{"formula": "Cu2SnTe3", "sg": "Imm2", "case": "(100) surface, 6.5 Å film", "xc": "r2SCAN meta-GGA", "surface energy σ [J m-2]": 0.37}
{"formula": "WV₄", "sg": "R3̄m", "case": "(0001) slab, 13.0 Å slab", "xc": "HSE06 hybrid DFT", "calculated E_g [eV]": 0.00}
{"formula": "IrMgRbCl₆", "sg": "P312", "case": "neutral Rbᵢ defect, 27-site supercell", "xc": "TASK", "total spin magnetic moment of the cell [μ_B]": 1, "highest spin moment of any atom [μ_B]": 0.255}
{"formula": "Zn3Ta2O8", "sg": "C2/c", "case": "Sn substituting for Ta, 1 in 4", "xc": "v2-sregTM", "total spin magnetic moment of the cell [μ_B]": 0.999, "highest spin moment of any atom [μ_B]": 0.249}
{"formula": "GaIn₃PAs₃", "sg": "P3m1", "case": "(112̄0) slab, 8.4 Å slab", "xc": "PBEsol+D3(BJ)", "VBM depth below vacuum [eV]": 5.16}
{"formula": "MgGeSn₂O₆", "sg": "R3", "case": "Ga_Sn defect (site 2 of 2), on 1 of 8 sublattice sites", "xc": "r2SCAN meta-GGA", "total spin magnetic moment of the cell [μ_B]": 0.999, "highest spin moment of any atom [μ_B]": 0.307}
{"formula": "Ti₄HfC₂N₃", "sg": "I4mm", "xc": "DFT (PBEsol)", "remark": "without LO-TO splitting", "top zone-centre optical mode [cm^-1]": 652}
{"formula": "AgPt₂S₃", "sg": "P3̄m1", "case": "neutral S_Pt defect (6-fold site), pure-element reservoirs, 36-atom supercell", "xc": "SCAN", "remark": "doubtful: it includes the strain energy of another functional's geometry", "defect formation enthalpy ΔH_f [eV]": 2.50}